First-principles data

Within HSE06, a regular C-C bond with added H and OH near the interface of SiO2 on the polar faces of 4H-SiC (model 4) (1.1 Å deep in 4H-SiC, interface 1, Si-face (0001) 4H-SiC/SiO2) (remark: one site in one model; a lower structure may be missing; not checked against measurements) is found to have a binding energy (positive if bound) relative to a free H atom and a free OH radical (charge 0 before and after) of 2.98 eV and a binding energy (positive if bound) relative to a free H atom and a free OH radical (Fermi level at mid-gap of 4H-SiC) of 2.98 eV.